Calculated properties

When a (1 0 0)-oriented LiSrBi surface (space group P4/nmm) (9.6 Å thick layer) is calculated with PBEsol+D3(BJ), the conduction band minimum below the vacuum level is 2.97 eV.

We ran HSE06+D3 on a 2D form of Sb₂STe₂ (space group Pm) (number of layers: 2) (remark: doubtful) and found that its conduction band minimum below the vacuum level is 4.71 eV.

We ran rMS-RPBEl on the point defect Zr_Hf in HfCuAl₂ (space group P4/mmm) (1-in-8 replacement) (remark: doubtful: it includes the strain energy of another functional's geometry) and found that its substitution energy E_sub is -0.28 eV.

We ran DD-r2SCANH on the point defect S_P⁰ in RbPS₃ (space group Immm) (calculated in a cell of 40 atoms) and found that its theoretical electronic gap between occupied and empty levels is 2.503 eV, its net magnetic moment of the simulation cell (spin only) is 1 μ_B and its largest local spin magnetic moment μ_spin is 0.251 μ_B.

When a (1 0 0)-oriented K₂CdCl₄ surface (space group C2/m) (17.2 Å thick layer) is calculated with HSE06, the conduction band minimum below the vacuum level is 1.94 eV.

When ZrTiZnGa (space group I4̄m2) is calculated with r2SCAN, the unit-cell parameter a is 4.181 Å, the c-axis length is 7.740 Å, the density is 6.732 g/cm³, the mean nearest-neighbour (NN) spacing is 2.848 Å and the minimum distance between any two atoms is 2.848 Å.

We ran PBEsol on the point defect Ge_Sb in KMgSbCl₆ (space group P312) (x_Ge = 16.7%) and found that its net magnetic moment of the simulation cell (spin only) is 1 μ_B and its largest local spin magnetic moment μ_spin is 0.273 μ_B.

We ran HSE06 on the point defect Cu_Pd (8-fold site) in Ti₃Pd₄ (space group R3̄) (1-in-16 replacement) and found that its substitution energy E_sub is 1.08 eV.